amorphous 1:1:4 indium-gallium-zinc oxide, O atom (neighbours Ga at 1.91 Å (which has 4 O), Ga at 1.98 Å (4 O), Zn at 2.03 Å (4 O), In at 2.29 Å (5 O); 3.05 Å from the defect) at an O vacancy (charge +2; the missing O was bonded to 2 In and 2 Zn; nearest metals Zn at 2.2 Å, Zn at 2.2 Å, Ga at 2.7 Å, In at 2.8 Å and In at 2.9 Å) | r²SCAN with a full core hole (remark: such values missed their lab check; a learned potential made the glass) | ΔE_onset (O K-edge XAS, relative to the same atom without the defect): 0.67 eV | E_centroid(with defect) − E_centroid(without defect) for the same atom's O K-edge absorption: 0.20 eV